Calculated properties

crystal, symmetry, functional, result
VMnRuIr, "F-43m, no. 216", r2SCAN, V 3d partial density of states at the Fermi level per eV per V atom 0.45; Mn 3d partial density of states at the Fermi level per eV per Mn atom 0.18; Ru 4d partial density of states at the Fermi level per eV per Ru atom 0.18; Ir 5d partial density of states at the Fermi level per eV per Ir atom 0.14
Ca3Mn2Ir2O12, "P1, no. 1", r2SCAN+U, Ca 3d partial density of states at the Fermi level per eV per Ca atom 0.016; Mn 3d partial density of states at the Fermi level per eV per Mn atom 0.25; Ir 5d partial density of states at the Fermi level per eV per Ir atom 0.59; O 2p partial density of states at the Fermi level per eV per O atom 0.12
Pt2Ge5, "C2/c, no. 15", r2SCAN, Pt 5d partial density of states at the Fermi level per eV per Pt atom 0.13; Ge 4s partial density of states at the Fermi level per eV per Ge atom 0.054; Ge 4p partial density of states at the Fermi level per eV per Ge atom 0.18
MnNi12Sb3, P4/mmm, r2SCAN, Mn 3d partial density of states at the Fermi level per eV per Mn atom 0.12; Ni 3d partial density of states at the Fermi level per eV per Ni atom 0.64; Sb 5s partial density of states at the Fermi level per eV per Sb atom 0.019; Sb 5p partial density of states at the Fermi level per eV per Sb atom 0.37
CaTiSb, "P4/nmm, no. 129", r2SCAN, Ca 3d partial density of states at the Fermi level per eV per Ca atom 0.069; Ti 3d partial density of states at the Fermi level per eV per Ti atom 0.34; Sb 5s partial density of states at the Fermi level per eV per Sb atom 0.00; Sb 5p partial density of states at the Fermi level per eV per Sb atom 0.014
Bi4InTe7, "P-3m1, no. 164", r2SCAN+rVV10, Bi 6s partial density of states at the Fermi level per eV per Bi atom 0.022; Bi 6p partial density of states at the Fermi level per eV per Bi atom 0.13; In 5s partial density of states at the Fermi level per eV per In atom 0.99; In 5p partial density of states at the Fermi level per eV per In atom 0.017; Te 5s partial density of states at the Fermi level per eV per Te atom 0.006; Te 5p partial density of states at the Fermi level per eV per Te atom 0.31
Sc2Ni5As3, "Cmc21, no. 36", r2SCAN, Sc 3d partial density of states at the Fermi level per eV per Sc atom 0.46; Ni 3d partial density of states at the Fermi level per eV per Ni atom 0.68; As 4s partial density of states at the Fermi level per eV per As atom 0.027; As 4p partial density of states at the Fermi level per eV per As atom 0.30
Pd3Ge, "I4/mcm, no. 140", r2SCAN, Pd 4d partial density of states at the Fermi level per eV per Pd atom 0.12; Ge 4s partial density of states at the Fermi level per eV per Ge atom 0.052; Ge 4p partial density of states at the Fermi level per eV per Ge atom 0.096
MnPd9Te2, P4/mmm, r2SCAN, Mn 3d partial density of states at the Fermi level per eV per Mn atom 0.15; Pd 4d partial density of states at the Fermi level per eV per Pd atom 0.59; Te 5s partial density of states at the Fermi level per eV per Te atom 0.059; Te 5p partial density of states at the Fermi level per eV per Te atom 0.95
CaLa3Ni, "C2/m, no. 12", r2SCAN, Ca 3d partial density of states at the Fermi level per eV per Ca atom 0.44; La 5d partial density of states at the Fermi level per eV per La atom 0.92; La 4f partial density of states at the Fermi level per eV per La atom 0.081; Ni 3d partial density of states at the Fermi level per eV per Ni atom 0.22
LaNiAg2, "Cmcm, no. 63", r2SCAN, La 5d partial density of states at the Fermi level per eV per La atom 0.67; La 4f partial density of states at the Fermi level per eV per La atom 0.081; Ni 3d partial density of states at the Fermi level per eV per Ni atom 0.46; Ag 4d partial density of states at the Fermi level per eV per Ag atom 0.043
Ni3P, "Cmcm, no. 63", r2SCAN, Ni 3d partial density of states at the Fermi level per eV per Ni atom 0.40; P 3p partial density of states at the Fermi level per eV per P atom 0.20
BaAg5In7, "Imm2, no. 44", r2SCAN, Ba 5d partial density of states at the Fermi level per eV per Ba atom 0.45; Ag 4d partial density of states at the Fermi level per eV per Ag atom 0.045; In 5s partial density of states at the Fermi level per eV per In atom 0.092; In 5p partial density of states at the Fermi level per eV per In atom 0.31
RuIr2, P-3m1, r2SCAN, Ru 4d partial density of states at the Fermi level per eV per Ru atom 1.02; Ir 5d partial density of states at the Fermi level per eV per Ir atom 0.76
Pd8Sn2Se, C2/m, r2SCAN, Pd 4d partial density of states at the Fermi level per eV per Pd atom 0.30; Sn 5s partial density of states at the Fermi level per eV per Sn atom 0.061; Sn 5p partial density of states at the Fermi level per eV per Sn atom 0.42; Se 4p partial density of states at the Fermi level per eV per Se atom 0.37
Ca3Rh, "P63/m, no. 176", r2SCAN, Ca 3d partial density of states at the Fermi level per eV per Ca atom 0.30; Rh 4d partial density of states at the Fermi level per eV per Rh atom 0.17